Q: What does r2SCAN+rVV10 give for As_1 on clean GaAs(110)?
A: The d_min(adatom–Ga) at the lowest-energy adsorption site is 2.37 Å, the z_ad − z_top(clean) at the lowest-energy site is 1.10 Å, the q_Bader at the most stable adsorption site is -0.21 e and the adatom local spin magnetic moment, magnitude, by Hirshfeld analysis at the energetically most favourable site is 0.65 μ_B.